Calculated properties

aqueous oxidation of the Si-Si bond of SiH(OSiH3)(SiH3)-SiH3 (a cluster model of silicon's native oxide) by peracetic acid with HF, 3 further explicit waters, etchant at 1 mol/L, its parts already together, multistep oxidation by r²SCAN-D4/SMD//B3LYP-D4 (remark: this method missed its lab check) -> Gibbs free energy of association of the separated reactants into the reactant complex at 25 °C 24.9 kJ mol⁻¹, free energy of TS1 with respect to the isolated reactants at 25 °C (Si–O formation with 3 H transfers) 72.1 kJ mol⁻¹, Gibbs free energy change for forming the intermediate adduct from the separated reactants at 25 °C 63.5 kJ mol⁻¹, ΔG‡ of TS2 for Si–O formation with Si–Si cleavage, O–O cleavage and H transfer at 25 °C, measured from the separated reactants 55.5 kJ mol⁻¹, G(product complex) − G(separated reactants) at 25 °C -491.1 kJ mol⁻¹